DFT results

[MACE-MPA-0 (machine-learned potential)] YTaCu2Si4 [P4mm], +1.6% biaxial strain in the (110) plane: energy difference ΔE with respect to the unstrained lattice = 6.557 meV atom⁻¹, ⟨σ_∥⟩ (tension positive) = 4.021 GPa
[revTPSS] Cd2SSe [P3m1], +2% uniaxial strain along [0001]: energy difference ΔE with respect to the unstrained lattice = 1.707 meV atom⁻¹, stress along the uniaxial loading direction (positive for tension) = 1.112 GPa